Calculated properties

r2SCAN+rVV10 gives the etch step (*Si)(*SiH)2Si(OH) + H2O(g) + NH3(g) → (*Si)(*SiH)Si(OH)2 + *SiH2 + NH3(g) (H2O breaking the Si-Si chain bond, with NH3 as the proton's relay) on Si(110) surface with each topmost Si atom bonded to one H atom (1.25 nm² supercell) a change in the cell's outward dipole (at the transition state, from the surface before the step) of 0.52 e Å, a Hirshfeld charge of the reacting O atom (at the transition state) of -0.30 e, a Hirshfeld charge of the reacting N atom (at the transition state) of -0.17 e and a change in the cell's outward dipole (after the step, with any gaseous product gone, from the surface before the step) of 0.19 e Å.